Simulation summary

[mBEEF] InSbSe3, neutral Se vacancy (next to 1 In and 2 Sb) in a sheet, 20-atom cell: electron affinity = 4.9 eV
[r2SCAN meta-GGA] tetragonal HfZr3NbN5 (space group I4mm): ΔHf = -1.8 eV atom⁻¹
[SCAN+rVV10] trigonal La2Ir (space group P-3m1), H(i)^{×} center, La-rich limit, 27-atom supercell (remark: doubtful: it includes the strain energy of another functional's geometry): E_form = -0.6 eV
[HSE06 hybrid DFT] stannite copper zinc germanium selenide, Sb(Se) center, substituted fraction x = 1/16 (remark: doubtful: the k-mesh, or the interpolation on it, may be too coarse): ΔE_sub = 1.7 eV
[DFT (PBEsol)] monoclinic Y2Cu2O5(1 0 0) surface (space group C2/m), 22.9 Å thick film: work function Φ = 5.0 eV
[HISS] CoSb2-type rhodium diphosphide: calculated band gap = 1.0 eV; vs lab value: optical gap 1.0 eV (powder, 298 K, approximate, diffuse reflectance)
[DFT-LDA] orthorhombic TiAl5 (space group Cmmm), Vac(Al)^{×} center (site 1 of 3), Al-rich limit, 36-atom supercell (remark: doubtful: it includes the strain energy of another functional's geometry): E_form = 1.3 eV
[r2SCAN meta-GGA] orthorhombic Mn2Fe2Co3(1 0 0) surface (space group Imm2), 6.1 Å thick film: magnetic moment per atom = 2.6 μ_B/atom